Simulation summary

| Crystal | Space group | Method | V/N [A^3/atom] |
|---|---|---|---|
| tetragonal Ag5F4Br | I4/m, No. 87 | DFT (r2SCAN) | 16.4 |
| triclinic SiGe5O12 | P1, No. 1 | MACE-MPA-0 (machine-learned potential) | 14.3 |